First-principles data

1. Ge4Se3S (P-1, no. 2), Na-on-Ge substitution (NaGe), an ordered alloy, on the 2i site with 1 S + 2 Se neighbours at a mean 2.53 Å: r2SCAN+rVV10 minimum Na–S interatomic distance in charge state -1 2.80 Å, displacement of Na from the lattice site in charge state -1 0.34 Å
2. O vacancy with added H near the interface of amorphous SiO2 on β-Ga2O3(-201), 1.0 Å into the β-Ga2O3 from interface 1: TASK (remark: one site in one model; the passivant doesn't stay bonded at the defect; a nearby site is lower; a lower state of another sort isn't counted; includes a wider rearrangement of the stack; its depth differs with its charge; the same calculation in HSE06 missed its lab check) charge transition level (CTL) +3/+1 with the β-Ga2O3 VBM set to zero 1.72 eV
3. M-phase (P21/c) ZrO2 (-111) film with 6 layers of metal ions and vacuum on both sides, bare, doped with 1 Nb for Zr and 1 N for O per 44 Å² cell, dopants in the outermost cation layer: r2SCAN+rVV10 (remark: not checked against measurements) average effective coordination number of Nb 5.5, average Nb–ligand distance in the first coordination shell 2.016 Å, average Bader charge on the niobium atoms 2.69 e, mean N–cation coordination number 4, average N–ligand distance in the first coordination shell 2.150 Å, average Bader charge on the nitrogen atoms -1.55 e
4. H interstitial in the interfacial region of Al2O3 on In-terminated (001) InP, 1.7 Å into the InP from interface 2, the lower cation-terminated (001) face of InP against Al2O3, bonded to 1 P at charge +1, bonded to 1 P at charge -1: DFT (r2SCAN) (remark: one site in one model; one charge is only metastable; the same calculation in HSE06 missed its lab check) ε(+1/0) − E_VBM, InP 1.20 eV
5. ferroelectric orthorhombic HfO2, complex formed by a Zr-on-Hf substitution and a Ti-on-Hf substitution (ZrHf–TiHf), charge -2, spin 1, about C1 symmetry, nucleus: O with 1 Zr at 2.03 Å, 1 Hf at 2.04 Å and 1 Ti at 2.15 Å, 2.15 Å from the atom with the most spin: r2SCAN on HSE06 geometries (remark: the electron may be partly the host's own; in a test radical the isotropic part was over 25% off the all-electron value) isotropic part of the ¹⁷O hyperfine tensor 2.16 MHz, ¹⁷O anisotropic hfi parameter (A∥ − a)/2 -0.34 MHz
6. amorphous phase of Al3O3N, reaction Al-N + H2 → Al-H + H-N of one molecule with one Al-N bond, at one 1.97 Å bond picked as typical, with the attacked Al bonded to 3 O and 2 N, and the leaving N to 4 Al at angles of 88°, 98° and 124° to the bond: r2SCAN+rVV10 (remark: not checked against measurements; a learned potential made the glass; other bonds change too; the search is unsure in glasses with a metal) ΔE(free molecule + empty glass → pre-reaction complex) 0.95 eV
7. substitutional nitrogen (N_O) with additional hydrogen near the a-HfO2/a-InGa3Zn2O8 heterointerface, 2.3 Å into the amorphous InGa3Zn2O8 from interface 1: HISS (remark: one site in one model; a metastable level in HSE06; the passivant doesn't stay bonded at the defect; includes a wider rearrangement of the stack; its depth differs with its charge; the same calculation in HSE06 missed its lab check) ε(+4/+2) − E_VBM, a-InGa3Zn2O8 2.65 eV
8. bare, unpassivated (110) GaAs, O atom (bonded to Ga and As of the surface; accepting an H bond from O) of reacted H2O2 (split into H2O (on Ga) and O (on As and Ga)), coverage 0.74 per nm²: PBEsol ΔSCF on r2SCAN+rVV10 geometries (remark: not checked against measurements; other products may be lower) O 1s CLS vs. gaseous H2O2 (O site bonded to H and O) -5.68 eV
9. gaseous ZnCl(NMe2), name: chloro(dimethylamido)zinc: binary-encounter-Bethe (BEB) theory on G0W0 levels//ωB97X-D3(BJ) (remark: not checked against measurements) total ionization cross section at an incident electron energy of 10 eV 0.260 Å², total ionization cross section at an incident electron energy of 12 eV 0.672 Å², total ionization cross section at an incident electron energy of 15 eV 2.17 Å², total ionization cross section at an incident electron energy of 20 eV 5.23 Å², total ionization cross section at an incident electron energy of 30 eV 9.71 Å², total ionization cross section at an incident electron energy of 50 eV 13.5 Å²
10. amorphous Ga-Zn-O with Ga:Zn = 2:1, Ga atom (with a share of the trapped electrons; neighbours O at 1.87, 1.92 and 1.98 Å; nearest metal Ga at 2.56 Å; 1.45 Å from the defect) at an O vacancy (charge 0; the missing O was bonded to 2 Ga and 1 Zn; nearest metals Ga at 1.4 Å, Ga at 1.6 Å, Zn at 2.4 Å, Ga at 3.1 Å and Ga at 3.3 Å): DFT (r2SCAN) (remark: such values missed their lab check; a learned potential made the glass) NQCC C_Q for Ga-71 -14.2 MHz, quadrupolar asymmetry 0.52
11. α-cristobalite SiO2(101) surface with 4.9 single silanol groups per nm², band of the O-H stretch of weakly hydrogen-bonded OH bonded to Si (one mode per cell) at the reacting site before the step O-HfCl3* + tBuOH → O-HfCl2(OtBu)* + HCl (earlier: HfCl4 binds at O-H and loses Cl as HCl), 1.6 nm² cell: DFT (PBEsol) (remark: not checked against measurements) infrared intensity per cell for polarization perpendicular to the surface 1.2 km/mol
12. Nb (Im-3m), Ir on Nb's site: DFT (PBEsol) (remark: this method makes the host too soft in shear; this method missed its lab check) slope of the defect formation energy versus biaxial strain in the (110) plane (tensile positive) 29 meV/%, strain coefficient of the formation energy for uniaxial stress along [100], tension positive 18 meV/%
13. wurtzite ZnO with Na on 4.17% of the cation sites and Ga on 4.17% of the cation sites, stress-free, one quasi-random Zn44Na2Ga2O48 cell, uniform polarization reversal through the layered hexagonal structure: r2SCAN+rVV10 V‡ per cation site 22.49 Å³, transition-state c/a ratio 1.294, calculated energy gap (at the transition state) 1.32 eV
14. clean (111) surface of nickel, etch step NF3(g) → 2 F (each on 3 Ni) + NF (on 3 Ni) (NF3 breaking its N-F bond), 0.83 nm² cell: r2SCAN+rVV10 r(F-N) at the TS, bond broken 1.56 Å, lower bound on the imaginary frequency of the first-order saddle point 270 cm-1
15. Ta4N5 (I4/m), O trapped at a vacancy of Ta, O next to 3 Ta and 1 N, host N displaced off the lattice sites: DFT (r2SCAN) Bader charge on O -1.24 e, oxygen atomic volume V from Bader partitioning 12.5 Å³
16. AlH(CH3)2* → AlH(CH3)* + CH3* on Al/Ir-terminated IrAl(110) with 15.6 Ir/nm² preadsorbed, 1.02 nm² cell: harmonic transition-state theory on rev-vdW-DF2 (remark: this method missed its lab check on clean surfaces' barriers; further bonds break past the saddle) log10 of the fraction of gas-phase collisions with the surface that lead to reaction at 300 °C 0.0
17. BSG oxide with a 4:15 B-to-Si atomic ratio (simulation cell Si30B8O72), reaction Si-O + NH3 → Si-NH2 + H-O of one molecule with one Si-O bond, at one 1.61 Å bond picked as typical, with the attacked Si bonded to 4 O, and the leaving O to 2 Si at an angle of 144° to the bond, with the molecule beside it, before it reacts: r2SCAN+rVV10 (remark: the glass is a bond-switching model) Si–O distance for the scissile bond (attacked to departing atom) 1.61 Å, distance between the attacked Si and the N of the molecule 3.27 Å, N–H distance (N from the molecule, H the transferred atom) 1.02 Å, leaving O–transferred H separation 3.29 Å
18. InGaZnO4 (amorphous), O atom (neighbours In at 2.06 Å (which has 4 O), In at 2.07 Å (4 O), In at 2.17 Å (6 O); 2.48 Å from the defect) at an O vacancy (charge +2; the missing O was bonded to 3 In; nearest metals In at 2.1 Å, In at 2.2 Å, In at 2.4 Å, Ga at 3.2 Å and In at 3.3 Å): HSE06 on r2SCAN geometries (remark: such values missed their lab check; a learned potential made the glass) ¹⁷O quadrupole coupling constant (C_Q) 7.10 MHz, quadrupolar asymmetry 0.21
19. a shorted capacitor of polar (Pca21) Hf0.5Zr0.5O2 (001) between Ti-ended TiN(111) electrodes, 8 cation planes thick, ordered alloy, rock-salt TiN strained to fit the film, abrupt single-domain model, polarization counted from cubic fluorite, with Hf in place of all the outermost cations at its top interface: PBEsol on r2SCAN+rVV10 geometries (remark: not checked against measurements; such voltages were far off in lab checks, mostly with the wrong sign) internal bias voltage at zero displacement field (top minus bottom electron barrier height) 0.25 V
20. gaseous SeCl(NHtBu), name: (tert-butylamido)chloroselenium: ωB97X-D3(BJ) internuclear separation R(Se–Cl) 2.211 Å, internuclear separation R(Se–N) 1.768 Å, θ_Cl-Se-N 106 deg
21. Si₂Ge≡Ge• centre near the SiO2/relaxed Si0.5Ge0.5(001) interface, 1.4 Å into the Si0.5Ge0.5 from interface 1, total charge +1, reaction: Ge-H → bare Ge + H in a nearby bond: r2SCAN + transition-state theory with a kT/h prefactor (remark: one path at one site in one model; the same calculation in HSE06 missed its lab check) log10(k_rev/s⁻¹) with zero-point energy correction at 125 °C 7.7, log10(k_rev/s⁻¹) with zero-point energy correction at 400 °C 10.0
22. RuSi (Pm-3m, no. 221), vacancy-mediated migration of Mo, on Si's site, paired with a vacancy of Si: DFT (r2SCAN) QTAIM charge of Mo in the ground-state configuration 0.98 e, μ(Mo) in the lowest-energy state 0 Bohr magnetons, ΔV_rel (ground state) 0.4 Å³, minimum Mo-Ru distance in the ground state 2.54 Å, minimum Mo-Si distance in the ground state 2.90 Å
23. zinc-blende ZnS (F-43m), Au on Zn's site, in its lowest form at each charge: DFT (r2SCAN) (remark: not checked against measurements) ε(0/−) − E_v 0.71 eV, pressure coefficient of the (0/-1) charge transition level with respect to the valence band edge -1 meV/GPa, pressure coefficient of the (0/-1) transition level relative to the conduction band, as depth below the CBM 60 meV/GPa; vs experiment: ZnS (phase not stated): defect level above the valence band 1200 meV (for Au, acceptor)
24. Ga2O3 (amorphous), Ga atom (bonded to 4 O; 3.58 Å from the defect) at an O vacancy (charge +2; the missing O was bonded to 3 Ga; nearest metals Ga at 1.6 Å, Ga at 2.0 Å, Ga at 2.1 Å, Ga at 3.6 Å and Ga at 3.6 Å): LAK on r2SCAN geometries (remark: such values missed their lab check; a learned potential made the glass; includes a lasting rearrangement of the glass) NQCC C_Q for Ga-71 10.3 MHz